formula & space group & system & functional & remark & result & measured \\
\hline
Sn3Ca2O8 & C2/m & - & an optimally tuned hybrid (PBE-based) & - & tuned share of exact exchange at short range 26.5 %; spread of the Wannier function that it's tuned on 0.97 Å² & - \\
Ir2HfCa & Fm-3m & - & r2SCAN & - & density 14.05 g/cm³; cohesive energy 6.34 eV/atom; states at Fermi level 0.296 per eV per atom & - \\
alpha-dysprosium(III) sulfide & - & - & HSE06+D3 & - & density 6.86 g/cm³; energy above competing phases -65 meV/atom & density = 6.5 g/cm³ (type A) \\
tetragonal molybdenum disilicide & - & (001)-oriented surface & RPBE & on (001), next to Mo and Si, at a higher saddle than the lowest, with the bond at 1.21 Å & transition-state energy for splitting N2 in RPBE 1.33 eV & - \\
Li2CaSiO4 & I-42m & - & a calculation of effective masses (r²SCAN on HSE06's structure, without spin-orbit coupling) & - & holes' distance to the next band at their edge 0.25 eV & - \\
Hf3Si2 & P4/mbm & (211)-oriented surface & the study of a molecule's splitting in DFT (r²SCAN, on a path from the gas that only a learned potential relaxed) & on (211) & barrier to splitting gaseous H2 in r2SCAN 0 eV & - \\
V3InO9 & C2/c & - & r²SCAN+U & - & volume 16.7 Å³/atom & - \\
Ac4PbTe3 & I4/mmm & (001)-oriented surface & r²SCAN+rVV10 & - & surface energy 0.62 J/m2 & - \\
Au3La4Ge & Pmm2 & (110)-oriented surface & r2SCAN & - & surface energy 0.83 J/m2 & - \\
Ru2CoMn3As3 & Amm2 & - & r2SCAN & - & calculated band gap 0.00 eV & - \\
Hg5PdPr & P4/mmm & - & r2SCAN & 4f moments left out & net magnetic moment 0.00 μB/atom & - \\
SnCdLi2S4 & Pmn21 & - & r²SCAN+rVV10 & - & calculated band gap 2.44 eV & band gap = 3.26 eV (orthorhombic) \\
kyanite (Al2SiO5) & - & - & r2SCAN & - & calculated band gap 6.63 eV & band gap = 9.4 eV (kyanite, 300 K, normal-incidence specular reflectance) \\
Al2Ca2Te2S3 & P-3m1 & - & r2SCAN & - & bulk modulus 24 GPa & - \\
cubic perovskite strontium ferrate(IV) & - & - & r²SCAN+U & - & density 5.57 g/cm³; energy above competing phases -10 meV/atom; states at Fermi level 0.11 per eV per atom & density = 5.488 g/cm³ (perovskite, from unit-cell volume) \\
CuAu5Si & P4/mmm & (001) surface & the study of adsorption in HSE06+D4 (starting from r²SCAN's structures) & - & adsorption energy of OH by HSE06+D4 -1.10 eV; adsorption energy of O by HSE06+D4 0.56 eV; adsorption energy of O less that of OH by HSE06+D4 1.66 eV & - \\